{"formula": "Ba2SrUO6", "sg": "R-3", "xc": "r2SCAN", "strongest infrared line wavenumber [cm⁻¹]": 511, "integrated IR intensity (strongest peak) [km/mol]": 3332, "total infrared absorption intensity [km/mol]": 7725, "frequency of the highest polar LO mode [cm⁻¹]": 644}
{"formula": "AgZnNi2F8", "sg": "C2/m", "xc": "r²SCAN+U", "remark": "without LO-TO splitting", "maximum zone-center phonon frequency (no LO-TO splitting) [cm⁻¹]": 515}
{"formula": "melilite-type Eu2MnSi2O7", "xc": "r²SCAN+U", "energy above the convex hull [meV atom⁻¹]": 0.0, "volumetric mass density [g cm⁻³]": 5.15}
{"formula": "orthorhombic CaAgP", "sg": "No. 62", "case": "at 300 K", "xc": "r2SCAN", "lattice heat conductivity [W/mK]": 1.7, "κL (isotopically pure) [W/mK]": 1.7, "lattice thermal conductivity at a grain size of 100 nm [W/mK]": 1.3, "thermal diffusivity α (lattice only) [mm²/s]": 0.89, "volumetric specific heat at constant volume [MJ/(m³ K)]": 1.95, "specific-heat-weighted anharmonic phonon linewidth in percent of frequency": 2.9}
{"formula": "TiV3O8", "sg": "P1", "xc": "r²SCAN+U and HSE06", "remark": "signs depend on the cell's orientation", "e21 component of the piezoelectric stress tensor [C/m²]": 0.33, "e22 component of the piezoelectric stress tensor [C/m²]": -0.48, "e23 component of the piezoelectric stress tensor [C/m²]": 0.15, "e24 component of the piezoelectric stress tensor [C/m²]": 0.04, "e25 component of the piezoelectric stress tensor [C/m²]": 0.02, "e26 component of the piezoelectric stress tensor [C/m²]": -0.15}
{"formula": "Cu4ZrSe4", "sg": "I-42m", "xc": "r2SCAN", "electronic contribution to the dielectric constant": 8.63, "phonon contribution to the static permittivity": 1.06, "index of refraction": 2.94, "linear birefringence": 0.014, "below-bandgap Fresnel reflectance": 0.242, "electronic polarizability αe [Å³ per formula unit]": 32.1}
{"formula": "tetragonal TiCr5Ga2", "sg": "No. 115", "case": "at 600 K", "xc": "r2SCAN", "percentage ratio of third-order to harmonic forces under classical thermal sampling": 20, "four-phonon share of heat-carrying phonon scattering in per cent": 21, "percentage contribution of tunneling to thermal conductivity": 5}
{"formula": "trigonal InGeS3", "sg": "No. 162", "case": "conduction electrons", "xc": "r²SCAN + SOC", "maximum PF/τ at 300 K [×10¹⁰ W/(m K² s)]": 1.9, "maximum PF/τ at 600 K [×10¹⁰ W/(m K² s)]": 5.1, "maximum PF/τ at 900 K [×10¹⁰ W/(m K² s)]": 11}